Simulation summary

formula & symmetry & system & method & remark & result \\
\hline
KO3Cl phase II & R3m & Sr substituting for K, 1 in 7 & r2SCAN & doubtful & net spin moment of the cell 1 μB \\
Cd$_2$Zn$_5$STe$_6$ & R3m, rhombohedral & Ga dopant on a Zn site (site 2 of 5), 6.67% Ga substitution & PBE+U & doubtful: the moment doesn't fit the electron count, so bands are partly filled on this k-mesh & net spin moment of the cell 0.840 μB; largest spin moment on one atom 0.199 μB \\
calcite-type ScBO3 & R-3c & Ni substituting for B, 1 in 8 & PBEsol & - & net spin moment of the cell 2.999 μB; largest spin moment on one atom 1.693 μB \\
M'-yttrium tantalate & P2/c, monoclinic & neutral Ta vacancy defect, supercell of 24 atoms & PBEsol & doubtful & net spin moment of the cell 0.226 μB; largest spin moment on one atom 0.181 μB \\